Computed values

* monoclinic LiCdInSe3 (Cm), +1.2% (001) biaxial strain: DFT (PBEsol) E(ε) − E(0) 1.199 meV per atom, ⟨σ∥⟩ (tension positive) 0.600 GPa
* monoclinic Fr2Li3I5 (C2/m): SOGGA formation enthalpy -1.44 eV/atom